RPBE gives Cr diffusion in the Cu bulk (remark: the same calculation in r2SCAN missed its lab check) a Cr–V pair migration energy (Cu sites) of 0.63 eV.